F3Kr (No. 14) was studied in r²SCAN+D3(BJ), where its mean radius of the first coordination shell around the krypton site equals 1.880 Å.